Simulation summary

Crystal, Space group, System, Theory, Remark, Result
monoclinic ordered YSc1.5Ga0.5N3, "Cm, No. 8", -, rev-vdW-DF2, -, mean electron mass 0.27 m_e
rhombohedral AlB4N5, "R3m, No. 160", -, GFN1-xTB (tight binding), -, mean electron mass 2.51 m_e
hexagonal TaNb2N3, "P-6m2, No. 187", uniaxial strain ∥ [11-20]: +2%, MACE-MPA-0 (machine-learned potential), -, "energy relative to the unstrained cell 6.876 meV/atom; uniaxial stress, positive in tension 10.03 GPa"
orthorhombic CrPbO4, "Cmmm, No. 65", -, GGA-PBEsol, -, density of states within about 0.2 eV of the Fermi level 0.417 states/eV per atom; spin polarisation near the Fermi level 96.46 %; largest spin moment on one atom 1.991 μB
tetragonal MoOSe, "P4/nmm, No. 129", -, GGA-PBEsol, -, density 7.095 g/cm³; mean distance to the nearest neighbour 2.281 Å; lattice constant a 3.277 Å; lattice constant c 8.320 Å; mean distance from the Mo site to its 4 nearest neighbours 2.078 Å
rhombohedral Co2PtNi2, "R3m, No. 160", "(0001) biaxial strain, ε = +2.4%", GGA-PBEsol, -, strain normal to the (0001) plane -1.561 %
tetragonal AgAuCo2In8, "P422, No. 89", -, GGA-PBE, -, spin polarisation near the Fermi level -18.45 %; largest spin moment on one atom 0.472 μB
monoclinic ordered Ge1.5Si1.5N4, "C2, No. 5", "(010) biaxial strain, ε = +2.4%", GGA-PBE, -, longest distance from Ge to its first shell of neighbours 1.903 Å; strain normal to the (010) plane -2.433 %
orthorhombic SnBe4SSe4, "Imm2, No. 44", -, PBE+SOC, doubtful: it includes the strain energy of another functional's geometry, energy of formation -0.61 eV/atom
monoclinic Cu3Ag3Sn2, "Pm, No. 6", -, GGA-PBEsol, -, volume 17.3 Å³/atom
InGaN2, P-4m2, +2% uniaxial strain along [110], PET-OMAD-S (machine-learned potential), -, volume 13.4 Å³/atom
orthorhombic TiV2NbSi8, "Pmm2, No. 25", -, r²SCAN, -, volume 13.7 Å³/atom